{"formula": "m-O2Zr", "case": "pair made of substitutional Nb on the Zr site and substitutional Sr on the Zr site, charge -2, spin 1/2, about C1 symmetry, nucleus: Nb with 7 O at 1.94 to 2.29 Å, part of the defect and with the most spin", "xc": "r2SCAN on HSE06 geometries", "remark": "not checked against measurements", "⁹³Nb quadrupole coupling constant e²Qq/h [MHz]": -101}